First-principles data

* zinc-blende Ge₀.₅Si₀.₅ (space group F4̄3m, #216), Pd interstitial defect (Pdᵢ): DFT-HSE06 (remark: a lower state may be missing; a further charge may be stable; this method missed its lab check) stable dopant charge state q (the only one) 0.00 e
* LaAg2 (space group Imma), r2SCAN structure, axes a < b < c: PBEsol + Boltzmann transport with a constant mean free path (remark: the same calculation in r2SCAN missed its lab check) apparent carrier conc. n_Hall at 295 K (from magnitude of avg. RH) 6.75 ×10²² cm⁻³, Hall mobility μH at 295 K per nanometer of mean free path 0.615 cm2/V·s
* gaseous RuOI2⁻, doublet, anion of: diiodooxoruthenium: ωB97X-D3(BJ) harmonic wavenumber of normal mode 1 of 6 in order of increasing frequency 49 cm^-1, harmonic wavenumber of normal mode 2 of 6 in order of increasing frequency 78 cm^-1, harmonic wavenumber of normal mode 3 of 6 in order of increasing frequency 157 cm^-1, harmonic wavenumber of normal mode 4 of 6 in order of increasing frequency 182 cm^-1, harmonic wavenumber of normal mode 5 of 6 in order of increasing frequency 274 cm^-1, harmonic wavenumber of normal mode 6 of 6 in order of increasing frequency 1064 cm^-1
* hydrolytic Si–N scission by liquid H2O in a Si(NH₂)(OH)₂-NH₂ cluster representing silicon nitride, 3 additional explicit water molecules, pure water, associative mechanism: ωB97M-V/SMD//B3LYP-D4 (remark: this method missed its lab check; in ωB97M-V/SMD it lies below a neighboring minimum, so is no barrier from that side) Gibbs free energy change at 25 °C from the separated reactants to the third transition state (2 H transfers) 51.4 kJ mol⁻¹
* gaseous GeFCl3⁺, doublet, cation of: trichlorofluorogermane: ωB97X-D3(BJ) Ge–F distance 1.680 Å, shortest Ge–Cl bond length (central atom to ligand) 2.042 Å, longest centre–ligand distance r_max(Ge–Cl) 2.166 Å, smallest Cl–Ge–Cl bond angle 77 degrees, maximum bond angle θ(Cl-Ge-Cl) 118 degrees, Cl-Ge-F bond angle (min.) 110 degrees
* Ga–Ta pair (neutral atoms, isolated), lowest-energy spin-unrestricted solution found: scalar-relativistic r2SCAN number of excess majority-spin electrons at a distance of 0.35 Å 2, number of excess majority-spin electrons at a distance of 0.4 Å 0.00, number of excess majority-spin electrons at a distance of 0.45 Å 0.00, number of excess majority-spin electrons at a distance of 0.5 Å 0.00, number of excess majority-spin electrons at a distance of 0.6 Å 2, number of excess majority-spin electrons at a distance of 0.7 Å 2
* near-interface N vacancy in Si₄O₅N₂/Si(001), interface 1, depth 4.1 Å into a-Si₄O₅N₂, 3 silicon neighbors: DFT-HSE06 (remark: one site in one model; a metastable level; the defect moves or rebonds away from this site; this method missed its lab check) 0/-1 trap level above the silicon valence band edge 0.73 eV, separation of the Si conduction-band bottom from the 0/-1 charge-state transition level, E_CBM − ε 0.39 eV, 0/-1 trap level above the valence band edge of amorphous Si₄O₅N₂ 3.10 eV, separation between the amorphous Si₄O₅N₂ conduction-band edge and the 0/-1 trap level, EC − Et 2.90 eV
* homogeneous gas reaction in which MoOF₄ and Al(CH₃)₃ swap ligands to yield MoO(CH₃)F₃ and Al(CH₃)₂F: transition-state theory with Eckart tunneling on ωB97M-V//ωB97X-D3(BJ) (remark: not checked against measurements; overstated, as the saddle lies below the reactants) log10 of the high-pressure-limit rate constant (cm³ molecule⁻¹ s⁻¹) at 100 °C -9.5, log10 of the high-pressure-limit rate constant (cm³ molecule⁻¹ s⁻¹) at 200 °C -9.6, log10 of the high-pressure-limit rate constant (cm³ molecule⁻¹ s⁻¹) at 300 °C -10.0, log10 of the high-pressure-limit rate constant (cm³ molecule⁻¹ s⁻¹) at 400 °C -10.5
* gas-phase reaction WCl5Br → WCl5 + Br: PBE0-D3(BJ) W-Br bond length to the leaving ligand in the reactant 2.439 Å, summed Wiberg-Mayer bond order to the departing ligand 0.98, relaxed force constant of the dissociating bond 184 N/m, total Bader charge of the departing ligand in the reactant complex -0.36 e, electronic dissociation energy to unrelaxed fragments 271 kJ mol⁻¹
* H-terminated Si(110) (one H per top-layer Si atom), reaction Si-H* + BCl3 → Si-Cl* + BHCl2, in-plane cell area 1.25 nm²: r2SCAN+rVV10 dTS(Si–Cl) of the bond formed in the reaction 2.57 Å, dTS(B–H) of the bond formed in the reaction 1.27 Å, dTS(Si–H) of the bond cleaved in the reaction 1.98 Å, dTS(B–Cl) of the bond cleaved in the reaction 1.92 Å, lower bound on the imaginary frequency of the transition state 187 cm^-1, ZPE(TS) − ZPE(separated reactants) 0.03 eV
* amorphous Al₂O₃ with 7.2 F/nm², reaction Al(hfac)* + F* + Hhfac(g) → Al(hfac)2* + HF(g) at a top Al atom (originally bonded to 2 O and 2 F), 1.11 nm² slab cell: HSE06-D3(BJ)//r2SCAN+rVV10 (remark: not checked against measurements; a state may be metastable; crowded by its periodic images; one patch of a glass that a learned potential made; the surface is metastable, as it has a lower form) ΔE of ligand uptake 0.01 eV
* Al(C₂H₅)Cl* fragmentation step giving AlCl* + C₂H₅* on a RhAl(110) slab with an Al/Rh mixed termination: RPBE//rev-vdW-DF2 (remark: this method puts whole depositions too far uphill) reaction energy for separately adsorbed reactants and products 0.12 eV
* monoclinic Ga₂O₃, substitutional Ca on the Ga site (Ca(Ga)), q = -1 defects on Ga(oct) sites at 1E20/cm³, excl. free-carrier scattering: r2SCAN + T-matrix and Boltzmann transport (remark: this method missed its lab check on dopants that give free carriers; the defect's scattering is probably a little low) average inverse phonon lifetime due to defects at 1.5 THz 1.3 ns⁻¹, average inverse phonon lifetime due to defects at 2 THz 5.1 ns⁻¹, average inverse phonon lifetime due to defects at 3 THz 34 ns⁻¹, average inverse phonon lifetime due to defects at 4 THz 47 ns⁻¹, average inverse phonon lifetime due to defects at 6 THz 51 ns⁻¹
* bare Ru(0001), Cl atom (bonded to Si) of intact adsorbed SiCl4, coverage 0.99 per nm²: RPBE ΔSCF on r2SCAN+rVV10 geometries (remark: its lab check passed, but had no case like this; at best metastable, as a reacted form is lower; a charge-transfer final state, so the main line may lie higher) Cl 2p3/2 binding energy (referenced to the Fermi level, calibrated to one measured line) 200.61 eV
* the gas-phase dissociative ionization e⁻ + SiMe3(dmae) → SiMe2(dmae) + CH3⁺ + 2 e⁻, dmae: 2-dimethylaminoethoxo: PBE0-D3(BJ)//ωB97X-D3(BJ) (remark: not checked against measurements) thermochemical threshold Eth(0 K) 13.76 eV
* surface reaction BCl(ads) → B(ads) + Cl(ads) on Cu(111): rev-vdW-DF2 (remark: this method missed its lab check) activation energy from the adsorbed reactant 1.59 eV